Calculated properties

[hybrid DFT (HSE06)] intermetallic SrAg2Al5 (space group Immm, no. 71), magnesium-for-silver substitution, 1 in 8: near-Fermi-level density of states (DOS, window half-width ≈ 0.4 eV) = 0.263 states/eV per atom
[optB88-vdW] Hf3TiBi4 (space group Pmmn), neutral Hf vacancy (next to 5 Bi, 3 Hf and 1 Ti), 32-atom cell, from the pure elements (remark: doubtful: it includes the strain energy of another functional's geometry): formation enthalpy = 1.77 eV
[DFT-PBEsol] intermetallic ZrMn6Sn6 (space group P6/mmm, no. 191), cadmium-for-tin substitution (site 2 of 3), 1 in 18: substitution energy = 0.96 eV
[DFT-PBEsol] intermetallic Ag4Al5 (space group P-1, no. 2), (001) face, 13.5 Å film: surface energy per unit area = 0.88 J/m²
[DFT-PBEsol] intermetallic Ir3Co (space group I4/mmm, no. 139), (100) face, 5.6 Å film (remark: doubtful): total magnetic moment per atom = 0.09 μ_B/atom
[DD-RSH-CAM] Cs2KRhCl6 (cesium potassium rhodium chloride) (space group Fm-3m, no. 225): calculated largest gap near EF = 6.109 eV, calculated energy of the lowest unoccupied state relative to the highest occupied state = 6.109 eV
[SevenNet-l3i5 (machine-learned potential)] Sc2Fe4SiGeC2 (space group Amm2, no. 38): transverse elastic wave velocity in the polycrystal = 2.936 km/s, θD from elastic constants = 422.4 K
[DFT-PBEsol] W3B4 (tungsten boride) (space group Immm, no. 71): volume = 9.6 Å³/atom
[HISS+SOC] InGaAs2 (indium gallium arsenide), slab cut parallel to the (110) plane, about 8 Å thick, with Sb for the outermost As: calculated lowest direct band-gap energy E_dir = 1.589 eV
[DFT (r2SCAN)] ScFe2GeC (space group Cmcm, no. 63): near-Fermi-level density of states (DOS, window half-width ≈ 0.4 eV) = 0.518 states/eV per atom, near-EF spin polarization = -5.45 %, modulus of rigidity (Hill average) = 70.48 GPa, Young's modulus E in the Hill approximation = 185.2 GPa, largest on-site spin moment = 1.127 μB, ν (Hill average) = 0.314
[DFT-PBEsol] UBiTe (uranium bismuth telluride) (space group P4/nmm, no. 129), neutral interstitial hydrogen atom, 24-atom cell, from the pure elements: formation enthalpy = 0.19 eV
[PET-OMat-S (machine-learned potential)] intermetallic La2Ni4InGa3 (space group P-4m2, no. 115), neutral gallium on the nickel site (site 2 of 3), 30-atom cell, from the pure elements: formation enthalpy = -0.04 eV